Computed values

Q: What does optB88-vdW on rev-vdW-DF2 geometries give for an ordered monolayer of the phosphonic acid C8H19O3P (R-PO(OH)2 → RPO3* + H2, R = octyl) on bare (111)-oriented nickel surface (3.21 molecules per nm², 1 per cell) (remark: not checked against measurements; uncertain by about 0.2 μB)?
A: The change in the ferromagnetic slab's spin moment on coating is 0.4 μB per molecule.